{"formula": "FeSbP2O8", "sg": "P21/m", "xc": "r²SCAN+U+rVV10", "remark": "has imaginary modes", "wavenumber of the most imaginary phonon mode [1/cm]": -25, "upper limit of the phonon spectrum [1/cm]": 1205, "highest zone-centre LO frequency [1/cm]": 1204}
{"formula": "Nb2Ba5O10", "sg": "Cmc21", "xc": "r2SCAN", "remark": "has imaginary modes", "wavenumber of the most imaginary phonon mode [1/cm]": -78, "upper limit of the phonon spectrum [1/cm]": 790}
{"formula": "N2TeS2", "sg": "C2/m", "xc": "r²SCAN+rVV10", "remark": "has imaginary modes", "wavenumber of the most imaginary phonon mode [1/cm]": -80, "upper limit of the phonon spectrum [1/cm]": 2403}
{"formula": "Ba3GeTe4", "sg": "Pmn21", "xc": "r²SCAN+rVV10", "remark": "has imaginary modes", "wavenumber of the most imaginary phonon mode [1/cm]": -37, "upper limit of the phonon spectrum [1/cm]": 170, "highest zone-centre LO frequency [1/cm]": 170}
{"formula": "NbNa2F6", "sg": "P42/mnm", "xc": "r2SCAN", "remark": "has imaginary modes", "wavenumber of the most imaginary phonon mode [1/cm]": -116, "upper limit of the phonon spectrum [1/cm]": 612, "highest zone-centre LO frequency [1/cm]": 612}
{"formula": "CrCaSi2O6", "sg": "C2/c", "xc": "r²SCAN+U", "remark": "has imaginary modes", "wavenumber of the most imaginary phonon mode [1/cm]": -141, "upper limit of the phonon spectrum [1/cm]": 1132, "highest zone-centre LO frequency [1/cm]": 1114}
{"formula": "rhombohedral barium bismuthate", "xc": "r2SCAN", "remark": "has imaginary modes", "wavenumber of the most imaginary phonon mode [1/cm]": -24, "upper limit of the phonon spectrum [1/cm]": 573, "highest zone-centre LO frequency [1/cm]": 526}
{"formula": "cobalt(III) fluoride", "sg": "P4/mbm", "xc": "r²SCAN+U", "remark": "has imaginary modes", "wavenumber of the most imaginary phonon mode [1/cm]": -61, "upper limit of the phonon spectrum [1/cm]": 677, "highest zone-centre LO frequency [1/cm]": 677}